Calculated properties

[r2SCAN meta-GGA] antipolar orthorhombic (Pbca) HfO2 with Gd on 3.12% of the cation sites and Nb on 3.12% of the cation sites, stress-free, one quasi-random Hf30GdNbO64 cell (remark: not checked against measurements): shortest edge of the pseudocubic cell = 5.015 Å, middle edge of the pseudocubic cell = 5.071 Å, longest edge of the pseudocubic cell = 5.236 Å
[r2SCAN meta-GGA] nitrogen substituting for oxygen in amorphous indium gallium zinc oxide (In:Ga:Zn = 4:2:3), charge +1, as N bonded to an O, with O bonded to Zn at 2.11 Å, In at 2.13 Å, and N bonded to Zn at 2.04 Å, In at 2.12 Å, In at 2.26 Å (remark: a learned potential made the glass): O-N bond length = 1.556 Å, highest harmonic wavenumber of the defect's atoms, with the host held = 700 cm-1, Bader charge of that O = -0.89 e, Bader charge of that N = -0.85 e
[r2SCAN+rVV10] wurtzite Al0.75Sc0.25N with Hf on 8.33% of the cation sites and C on 8.33% of the anion sites, stress-free, one quasi-random Al32Sc12Hf4C4N44 cell, single domain: clamped-ion piezoelectric constant e33 = -0.46 C/m², internal-strain part of the piezoelectric constant e33 = 3.03 C/m², clamped-ion elastic constant C33 = 372 GPa
[LDA on r2SCAN geometries] Au (No. 225), CTB on (111), 2% biaxial tensile strain in the plane (remark: not checked against measurements): fault energy = 39.8 mJ/m²